Compound  Symmetry  Theory  Result
Cs2Nb3O5F7  C2/c  r²SCAN  average atomic basin volume of cesium from Bader analysis 37.8 Å^3; average atomic basin volume of niobium from Bader analysis 9.0 Å^3; average atomic basin volume of oxygen from Bader analysis 16.2 Å^3; average atomic basin volume of fluorine from Bader analysis 16.8 Å^3
Rh3SnTe5  P2/m  r²SCAN  average atomic basin volume of rhodium from Bader analysis 18.8 Å^3; average atomic basin volume of tin from Bader analysis 22.4 Å^3; average atomic basin volume of tellurium from Bader analysis 26.8 Å^3
Ti6FeCo  I4/mmm  r²SCAN  average atomic basin volume of titanium from Bader analysis 14.2 Å^3; average atomic basin volume of iron from Bader analysis 18.2 Å^3; average atomic basin volume of cobalt from Bader analysis 18.1 Å^3
C22H28CuN2O10  P-1  r2SCAN+rVV10  average atomic basin volume of nitrogen from Bader analysis 11.1 Å^3; average atomic basin volume of hydrogen from Bader analysis 6.2 Å^3; average atomic basin volume of copper from Bader analysis 9.2 Å^3; average atomic basin volume of carbon from Bader analysis 8.7 Å^3; average atomic basin volume of oxygen from Bader analysis 15.4 Å^3